Calculated properties

According to AM05, the point defect In_Nb in rhombohedral NbKO3 (1 in 7) (remark: doubtful: it includes the strain energy of another functional's geometry) has a substitution energy of 7.79 eV. According to TM, I substituting for Te (next to 1 Sn, 1 Ti and 1 Zr) in Zr2TiSnTe8 in P2/m (1 in 16) (remark: doubtful: it includes the strain energy of another functional's geometry) has a substitution energy of -0.71 eV. According to r²SCAN, P substituting for S in Ti2S3 in R-3 (1 in 18) has a substitution energy of 1.41 eV. According to GGA-PBEsol, the point defect Rh_Sc in rock-salt ScSe in Fm-3m, cubic (1 in 16) (remark: doubtful) has a substitution energy of 1.71 eV. At the r²SCAN level, the point defect Ni_Pt in PtB in R-3m, rhombohedral (1 in 14) shows a substitution energy of 0.28 eV. According to r²SCAN, the point defect Hf_Zr (8-fold site) in Zr5Ge3O in P-31m, trigonal (1 in 30) has a substitution energy of 0.19 eV. At the r2SCAN+D3(BJ) level, the point defect Mn_In (3-fold site) in In3Se4 in R-3m, rhombohedral (1 in 12) shows a substitution energy of -0.41 eV. According to HSE, the point defect Ta_Ca (next to 3 Ga, 7 In and 3 Pt) in GaIn3Pt2Ca2 in Cm, monoclinic (1 in 8) has a substitution energy of 2.90 eV. At the N12 level, the point defect Ag_Au in Au2Ni in I4/mmm, tetragonal (1 in 18) (remark: doubtful: it includes the strain energy of another functional's geometry) shows a substitution energy of 0.07 eV. According to GGA-PBEsol, the point defect As_P in CoPSe in Pca2_1, orthorhombic (1 in 8) has a substitution energy of 0.44 eV. At the r2SCAN+SOC level, the point defect Ag_Zn (site 1 of 2) in Zn3La4Si5 in P-6m2, hexagonal (1 in 9) (remark: doubtful: it includes the strain energy of another functional's geometry) shows a substitution energy of 0.45 eV. At the HSE level, the point defect Nb_Si in pyrochlore-type In2Si2O7 (1 in 8) shows a substitution energy of 1.87 eV.